crystal & symmetry & method & result \\
\hline
CoF6Na2 & P-31m, no. 162 & r2SCAN+U & mean atomic volume 12.1 Å³/atom \\
Cl5Rb2Sc & P4/mmm, no. 123 & r2SCAN+rVV10 & formation energy per atom -2.44 eV per atom \\